First-principles data

gas-phase ion-pair formation e⁻ + Sn(tBu)(NMe2)3 → Sn(NMe2)3⁻ + tBu⁺ + e⁻ by PBE0-D3(BJ)//ωB97X-D3(BJ) (remark: not checked against measurements) => thermochemical threshold energy at 0 K 6.64 eV
the gas-phase dissociative ionization e⁻ + RuO2(OH) → RuO(OH) + O⁺ + 2 e⁻ by PBE0-D3(BJ)//ωB97X-D3(BJ) (remark: not checked against measurements; a ground state's spin is unsure) => thermochemical threshold energy at 0 K 18.50 eV